Simulation summary

1. Al1 Ca1 Cl2 F4 In1 (C2): DFT (PBEsol) static dielectric constant κ 12
2. orthorhombic ZnGeN$_2$, +1% uniaxial strain parallel to [100]: DFT (PBEsol) static dielectric constant κ 11
3. CuBC4N4 (P-43m), +2.4% biaxial strain in the (111) plane: r²SCAN+D3(BJ) static dielectric constant κ 3
4. Cs1 Nb1 Se4 Tl2 (I-42m): DFT (PBEsol) static dielectric constant κ 15
5. AgAlO2 (Pna21), +2.4% shear strain between [001] and [010]: DFT (PBEsol) (remark: doubtful) static dielectric constant κ 10
6. reidite (ZrSiO$_4$) (I4$_1$/a), under an applied pressure of 5 GPa: DFT (PBEsol) static dielectric constant κ 15 [measured: ZrSiO4 (zircon, I41/amd) at ambient pressure: static permittivity = 12.5]
7. Br6 Li1 Rb2 Rh1 (P-3m1), uniaxially strained by +3% along [11-20], zero transverse strain: DFT (r2SCAN) static dielectric constant κ 8
8. Br1 H1 S1 Tl2 (P2$_1$/m), -1% uniaxial strain parallel to [100]: DFT (PBEsol) static dielectric constant κ 31
9. Ge4 Hf1 N8 Si1 (R3m): DFT (PBEsol) static dielectric constant κ 22
10. Au1 Cs1 K1 P1 (Ama2): DFT (PBEsol) (remark: doubtful) static dielectric constant κ 15
11. Al1 C2 Li1 O6 (R-3): DFT (PBEsol) static dielectric constant κ 8
12. Sc2Bi3Sb3S12 (R3): DFT (r2SCAN) static dielectric constant κ 29
13. O6 S1 Sn1 Sr1 (P312): DFT (PBEsol) static dielectric constant κ 11
14. orthorhombic perovskite LaYO$_3$, +2.4% equibiaxial strain in (001), other strain components zero: DFT (PBEsol) static dielectric constant κ 43 [measured: LaYO3 (Pnma): static permittivity = 29 (film, La2O3 and Y2O3 combined 1:1)]
15. Li2 S3 Sc1 Se1 Y1 (Pm): DFT (PBEsol) static dielectric constant κ 20
16. Ag1 K1 Mg1 S2 (P2/c): DFT (PBEsol) static dielectric constant κ 11
17. rhombohedral KNbO$_3$, biaxial ε$_∥$ = +1%, (11-20) plane: DFT (PBEsol) static dielectric constant κ 38 [measured: unstrained KNbO3 (perovskite, Amm2): static permittivity = 700 (298 K)]
18. ordered Cs$_2$AuSb$_{0.5}$As$_{0.5}$ (Amm2): DFT (r2SCAN) static dielectric constant κ 12
19. In1 O4 V1 (I4$_1$/amd): DFT (r2SCAN) static dielectric constant κ 20
20. Ba2 Bi2 S5 (C2/m): DFT (PBEsol) static dielectric constant κ 38
21. Rb2TiBr6 (Fm-3m): r²SCAN+D3(BJ) static dielectric constant κ 8
22. NiAs-type MgTe (P63/mmc), +3% biaxial strain in the (11-20) plane, other dimensions held: DFT (r2SCAN) static dielectric constant κ 25 [measured: unstrained MgTe (β, wurtzite, P63mc): static permittivity = 6.1]
23. Cs1 Hg1 Rb1 Te1 (F-43m): DFT (PBEsol) static dielectric constant κ 15
24. B1 Cd1 Li1 O3 (P-1): DFT (r2SCAN) static dielectric constant κ 7
25. ordered Mg$_{0.4}$Zn$_{0.6}$Te (I-4m2), +0.75% uniaxial strain parallel to [110]: DFT (PBEsol) static dielectric constant κ 10
26. Br3 Cl1 K1 O1 V1 (P1): DFT (r2SCAN) (remark: doubtful) static dielectric constant κ 7
27. Ga1 In5 P6 (P31m): DFT (PBEsol) (remark: doubtful) static dielectric constant κ 13
28. B1 Cd2 Cl2 O3 Rb1 (R32): DFT (PBEsol) static dielectric constant κ 6
29. Cs2 Pd1 Se2 (Immm), using the Cs$_2$PdS$_2$ cell parameters: DFT (PBEsol) static dielectric constant κ 9
30. Ba2ZnTe2F2 (P-4m2), +1.12% shear strain between [001] and [100]: DFT (r2SCAN) static dielectric constant κ 12
31. Cd1 F2 I2 Rb2 (I4/mmm), biaxial ε$_∥$ = -1%, (001) plane: SOGGA static dielectric constant κ 7
32. Mg3 S4 Sr1 (P4/mmm): DFT (PBEsol) static dielectric constant κ 38